First-principles data

homogeneous gas-phase protolytic reaction between Rh(OH)₂Cl and H₂O producing Rh(OH)₃ and HCl by ωB97M-V//ωB97X-D3(BJ) (remark: this method missed its lab check on transition metals' reaction enthalpies) -> reaction enthalpy at 298 K 70.8 kJ/mol, Gibbs energy of reaction at 100 °C and 1 bar 79.1 kJ/mol, Gibbs energy of reaction at 200 °C and 1 bar 81.1 kJ/mol, Gibbs energy of reaction at 300 °C and 1 bar 82.9 kJ/mol, Gibbs energy of reaction at 400 °C and 1 bar 84.5 kJ/mol
PtF₆ + (CH₃)₃CNH₂ → Pt((CH₃)₃CNH)F₅ + HF (protonolysis, gas phase) by PW6B95-D3(BJ)//ωB97X-D3(BJ) (remark: the same calculation in ωB97M-V missed its lab check on transition metals' reaction enthalpies; a species has a lower, rearranged form; strong spin-orbit coupling is left out; a species is a high-lying triplet, not what would really form) -> reaction enthalpy at 298 K -254.5 kJ/mol
gas-phase ligand exchange between NbF₅ and BBr₃ to form NbBrF₄ and BBr₂F by PW6B95-D3(BJ)//ωB97X-D3(BJ) (remark: not checked against measurements) -> reaction enthalpy at 298 K -43.6 kJ/mol
homogeneous gas-phase protolytic reaction between RuH₂Cl₂ and H₂ producing RuH₃Cl and HCl by CCSD(T)//ωB97X-D3(BJ) (remark: the same calculation in ωB97M-V missed its lab check on transition metals' reaction enthalpies; a species has a lower, rearranged form; a species is a high-lying singlet, not what would really form) -> reaction enthalpy at 298 K 104.5 kJ/mol
gas-phase protolysis Ti(N(CH3)2)2Cl2 + CH3OH → Ti(N(CH3)2)(CH3O)Cl2 + HN(CH3)2 by PW6B95-D3(BJ)//ωB97X-D3(BJ) (remark: the same calculation in ωB97M-V missed its lab check on transition metals' reaction enthalpies) -> reaction enthalpy at 298 K -55.9 kJ/mol
homogeneous gas-phase protolytic reaction between SiHF₂CH₃ and HF producing SiHF₃ and CH₄ by PBE0-D3(BJ)//ωB97X-D3(BJ) -> reaction enthalpy at 298 K -136.3 kJ/mol
gas-phase protonolysis CuI + (CH₃)₃CNH₂ → Cu((CH₃)₃CNH) + HI by r2SCAN-D4//ωB97X-D3(BJ) (remark: the same calculation in ωB97M-V missed its lab check on transition metals' reaction enthalpies) -> reaction enthalpy at 298 K 160.4 kJ/mol
gas-phase addition Mo((CH3)3CN)2Cl2 + BCl3 → Mo(BCl2NC(CH3)3)((CH3)3CN)Cl3 by PW6B95-D3(BJ)//ωB97X-D3(BJ) (remark: not checked against measurements) -> reaction enthalpy at 298 K -66.9 kJ/mol
gas-phase ligand exchange between MoCl₅ and Al(C₂H₅)₃ to form Mo(C₂H₅)Cl₄ and Al(C₂H₅)₂Cl by ωB97M-V//ωB97X-D3(BJ) (remark: not checked against measurements) -> reaction enthalpy at 298 K -123.6 kJ/mol, Gibbs energy of reaction at 100 °C and 1 bar -122.1 kJ/mol, Gibbs energy of reaction at 200 °C and 1 bar -122.2 kJ/mol, Gibbs energy of reaction at 300 °C and 1 bar -122.3 kJ/mol, Gibbs energy of reaction at 400 °C and 1 bar -122.6 kJ/mol
the gas-phase ligand exchange Ti(CH3)2Br2 + Al(CH3)3 → Ti(CH3)3Br + Al(CH3)2Br by PW6B95-D3(BJ)//ωB97X-D3(BJ) (remark: not checked against measurements) -> reaction enthalpy at 298 K 21.2 kJ/mol
gas-phase protolysis NiCp2 + HBr → NiCpBr + CpH by r2SCAN-D4//ωB97X-D3(BJ) (remark: the same calculation in ωB97M-V missed its lab check on transition metals' reaction enthalpies) -> reaction enthalpy at 298 K 0.4 kJ/mol
vapor-phase oxidative addition (OA) step MoI₄ + CH₃OH → MoH(CH₃O)I₄ by PW6B95-D3(BJ)//ωB97X-D3(BJ) (remark: the same calculation in ωB97M-V missed its lab check on transition metals' reaction enthalpies) -> reaction enthalpy at 298 K 74.2 kJ/mol
gas-phase abstraction Ni(Me-amd)2 + OH → Ni(CH3NC(CH3)NCH2)(Me-amd) + H2O, Me-amd: N,N'-dimethylacetamidinate by ωB97M-V//ωB97X-D3(BJ) (remark: this method missed its lab check on transition metals' reaction enthalpies; spin-contaminated) -> reaction enthalpy at 298 K -147.7 kJ/mol, Gibbs energy of reaction at 100 °C and 1 bar -155.4 kJ/mol, Gibbs energy of reaction at 200 °C and 1 bar -157.8 kJ/mol, Gibbs energy of reaction at 300 °C and 1 bar -160.3 kJ/mol, Gibbs energy of reaction at 400 °C and 1 bar -162.8 kJ/mol
gas-phase ligand exchange between WCl₅ and Al(C₂H₅)₃ to form W(C₂H₅)Cl₄ and Al(C₂H₅)₂Cl by r2SCAN-D4//ωB97X-D3(BJ) (remark: not checked against measurements; strong spin-orbit coupling is left out) -> reaction enthalpy at 298 K -94.3 kJ/mol
gas-phase ligand-exchange reaction Nb(N(CH₃)₂)5 + SiH₂Cl₂ → Nb(N(CH₃)₂)4Cl + SiH₂ClN(CH₃)₂ by PBE0-D3(BJ)//ωB97X-D3(BJ) (remark: not checked against measurements) -> reaction enthalpy at 298 K -83.1 kJ/mol
the gas-phase reaction CH2CCHNH2 → CH2CCNH + H2 by r2SCAN-D4//PBE0-D3(BJ) (remark: not checked against measurements) -> reaction enthalpy at 298 K 128.0 kJ/mol
gas-phase ligand exchange between MoO₂I₂ and BCl₃ to form MoO₂ClI and BCl₂I by PW6B95-D3(BJ)//ωB97X-D3(BJ) (remark: not checked against measurements) -> reaction enthalpy at 298 K 31.5 kJ/mol
vapor-phase oxidative addition (OA) step Ru(CH₂CHCHCH₂)(CO)₂ + CH₃OH → RuH(CH₂CHCHCH₂)(CH₃O)(CO)₂ by PBE0-D3(BJ)//ωB97X-D3(BJ) (remark: the same calculation in ωB97M-V missed its lab check on transition metals' reaction enthalpies; a species has a lower, rearranged form) -> reaction enthalpy at 298 K 13.4 kJ/mol
gas-phase abstraction pathway from SiH(CH₃)₃ + Br to Si(CH₃)₃ + HBr by r2SCAN-D4//ωB97X-D3(BJ) -> reaction enthalpy at 298 K 12.1 kJ/mol
bimolecular gas-phase insertion step SiF₂ + RuCl₂(CO)₃ → Ru(SiClF₂)Cl(CO)₃ by r2SCAN-D4//ωB97X-D3(BJ) (remark: the same calculation in ωB97M-V missed its lab check on transition metals' reaction enthalpies) -> reaction enthalpy at 298 K -294.4 kJ/mol
gas-phase ligand exchange between TaH₃(CH₃O)₂ and BH₃ to form TaH₄(CH₃O) and BH₂OCH₃ by PBE0-D3(BJ)//ωB97X-D3(BJ) (remark: not checked against measurements) -> reaction enthalpy at 298 K 49.1 kJ/mol
bimolecular gas-phase abstraction step NH₂ + In(CH₃)₃ → NH₃ + In(CH₂)(CH₃)₂ by r2SCAN-D4//ωB97X-D3(BJ) -> reaction enthalpy at 298 K -28.5 kJ/mol
the gas-phase protolysis ZrCl4 + CH3CH(CH3)OH → Zr(CH3CH(CH3)O)Cl3 + HCl by PW6B95-D3(BJ)//ωB97X-D3(BJ) (remark: the same calculation in ωB97M-V missed its lab check on transition metals' reaction enthalpies) -> reaction enthalpy at 298 K -10.8 kJ/mol
gas-phase ligand exchange between Si(CH₂CH₃)₂(CH₃)₂ and Zn(C₂H₅)₂ to form Si(CH₂CH₃)₃(CH₃) and Zn(C₂H₅)(CH₃) by PBE0-D3(BJ)//ωB97X-D3(BJ) (remark: not checked against measurements) -> reaction enthalpy at 298 K -9.1 kJ/mol